First-principles data

We ran r²SCAN on LaYC3 (I213) and found that its ρ is 5.62 g cm⁻³. When HgBiSb (C2/m, #12) is calculated with r²SCAN+rVV10, the ρ is 9.72 g cm⁻³. We ran r²SCAN+rVV10 on C₁₁H₁₁NO₅Zn (P2₁, #4) and found that its ρ is 1.80 g cm⁻³. We ran r²SCAN+rVV10 on Ca₄Mg[B₄O₆(OH)₆](CO₃)₂ (C2/m, #12) and found that its ρ is 2.82 g cm⁻³. As measured, it has a density of 2.77 g/cm³ (borcarite, measured specific gravity).